Calculated properties

Mg8Mo5Pd7 (space group P4/mmm), wavelength: 633, thickness: 10 by PBEsol, from the optical spectrum → plasma energy of the free electrons 4.68 eV